Within PBE, IrCoNiSi6 (I4mm) (at 3 GPa) is found to have an a of 3.837 Å, a lattice parameter c of 16.70 Å, a D_calc of 6.460 g/cc, an avg. NN distance rNN of 2.338 Å, a shortest Ir nearest-neighbour distance of 2.437 Å and a longest Ir–neighbour distance in the first coordination sphere of 2.468 Å.

Within PBE, Al2Sc3N5 (I4/mmm) is found to have a D_calc of 4.125 g/cc, an avg. NN distance rNN of 2.051 Å, an a of 3.118 Å, a lattice parameter c of 21.43 Å and an Al-site bond length averaged over the 6 nearest neighbours of 2.135 Å.